Crystal  Space group  Method  Remark  Structural energy difference ΔE relative to the hcp phase [meV atom⁻¹]
Cu  No. 225  DFT-LDA  doubtful: it includes the strain energy of another functional's geometry  -8.94
fcc Hf  -  LDA (VWN)  doubtful: it includes the strain energy of another functional's geometry  69.38